{"formula": "Cs2SF4Cl2", "sg": "I4/m", "xc": "GGA-PBEsol", "hole mass (harmonic mean over directions) [m_e]": 3.538}
{"formula": "SrZrBi2O8", "sg": "C2/m", "xc": "GGA-PBEsol", "remark": "doubtful: it relaxed to a cell whose proportions differ from the given one's by over 8%", "lowest optical phonon at the zone centre (negative if imaginary) [cm⁻¹]": 52.46}
{"formula": "Zn2Ga2O5", "sg": "R3m", "case": "-3% biaxial strain in the (10-10) plane", "xc": "r²SCAN", "calculated band gap [eV]": 1.82}
{"formula": "WV2S6", "sg": "R-3", "xc": "rVV10", "volume [Å³/atom]": 17.9}
{"formula": "CaLaAu4", "sg": "Imm2", "xc": "r²SCAN", "remark": "without LO-TO splitting", "top optical phonon [cm-1]": 180}
{"formula": "orthorhombic CsPbBr3", "xc": "PET-OMat-S (machine-learned potential)", "energy of formation [eV/atom]": -1.46}
{"formula": "CdAlSbTe", "sg": "R3m", "xc": "GGA-PBEsol", "elastic constant C33 [GPa]": 88.15, "elastic constant C44 [GPa]": 18.20, "Poisson's ratio (Hill average)": 0.307, "longitudinal speed of sound in a polycrystal [km/s]": 3.823, "transverse speed of sound in a polycrystal [km/s]": 2.016, "elastic Debye temperature [K]": 212.5}
{"formula": "LaNaOTe", "sg": "P4/nmm", "case": "using the LaNaOSe cell parameters", "xc": "r²SCAN", "lowest optical phonon at the zone centre (negative if imaginary) [cm⁻¹]": 80.33, "mean electronic relative permittivity": 5.685, "long-wavelength refractive index (mean over directions)": 2.384, "birefringence (extraordinary less ordinary index)": -0.122}
{"formula": "ε-Mn4N", "case": "at 3 GPa", "xc": "HSE03", "lowest optical phonon at the zone centre (negative if imaginary) [cm⁻¹]": 204.5}
{"formula": "Tl2GeSeTe", "sg": "P2_1/m", "xc": "GGA-PBEsol", "energy of formation [eV/atom]": -0.22}
{"formula": "Mg2Zn3SSe4", "sg": "R3m", "xc": "r²SCAN", "lowest optical phonon at the zone centre (negative if imaginary) [cm⁻¹]": 32.71, "mean lattice thermal conductivity at 300 K [W/(m K)]": 11.65, "lattice thermal conductivity across the c axis at 300 K [W/(m K)]": 13.57, "mean lattice thermal conductivity at 300 K with a single isotope of each element [W/(m K)]": 12.27}
{"formula": "Ba2SrCa7Zn2", "sg": "I4mm", "xc": "r²SCAN", "lowest optical phonon at the zone centre (negative if imaginary) [cm⁻¹]": 31.99}
{"formula": "CrAl3", "sg": "I4/mmm", "xc": "HSE", "remark": "not the ground state", "calculated band gap [eV]": 0.00}
{"formula": "Zr2HfN3", "sg": "Immm", "xc": "MACE-MPA-0 (machine-learned potential)", "shear modulus (Hill average) [GPa]": 129.1, "Young's modulus (Hill average) [GPa]": 332.3, "Poisson's ratio (Hill average)": 0.287, "longitudinal speed of sound in a polycrystal [km/s]": 6.829, "transverse speed of sound in a polycrystal [km/s]": 3.735, "elastic Debye temperature [K]": 540.9}
{"formula": "SrIrGe2", "sg": "R-3m", "case": "+1.5% biaxial strain in the (0001) plane", "xc": "GGA-PBEsol", "calculated band gap [eV]": 0.00}
{"formula": "InS", "sg": "Pnnm", "case": "(100) in-plane biaxial strain of -0.5%", "xc": "r²SCAN", "lowest optical phonon at the zone centre (negative if imaginary) [cm⁻¹]": 40.56, "mean electronic relative permittivity": 7.754, "long-wavelength refractive index (mean over directions)": 2.785}
{"formula": "Au2Al3", "sg": "P-3m1", "xc": "GGA-PBEsol", "Drude plasma energy (mean over directions) [eV]": 6.816, "Drude plasma energy (in the basal plane) [eV]": 7.020, "Drude plasma energy (along c) [eV]": 6.388, "resistivity times mean free path, ρλ (mean over directions) [10⁻¹⁶ Ω m²]": 11.53, "resistivity times mean free path, ρλ (in the basal plane) [10⁻¹⁶ Ω m²]": 11.02, "resistivity times mean free path, ρλ (along c) [10⁻¹⁶ Ω m²]": 12.71}
{"formula": "LaPbSbO6", "sg": "P312", "xc": "GGA-PBEsol", "volume [Å³/atom]": 14.8}
{"formula": "CsScS2", "sg": "P6_3/mmc", "xc": "GGA-PBEsol", "static permittivity": 15.0}
{"formula": "Sc5AgS8", "sg": "F-43m", "xc": "r²SCAN", "energy of formation [eV/atom]": -1.98}
{"formula": "ordered Cd0.2Zn0.8O", "sg": "R3m", "xc": "r2SCAN+D4", "mean electron mass [m_e]": 0.14}
{"formula": "CsMgRhCl6", "sg": "P312", "xc": "r2SCAN+D3(BJ)", "volume [Å³/atom]": 29.5}
{"formula": "CuHg2GaSe3S", "sg": "P1", "xc": "GGA-PBEsol", "shear modulus (Hill average) [GPa]": 21.42, "Young's modulus (Hill average) [GPa]": 57.67, "highest zone-centre vibration of the computed cell [cm⁻¹]": 321.0, "energy of mixing from CuHg2GaSe4 and CuHg2GaS4 in the I-4 structure [meV/atom]": 2.033, "Poisson's ratio (Hill average)": 0.346, "longitudinal speed of sound in a polycrystal [km/s]": 3.618}
{"formula": "ordered Pd5Zn0.5Hg0.5", "sg": "C2/m", "xc": "r²SCAN", "volume [Å³/atom]": 15.2}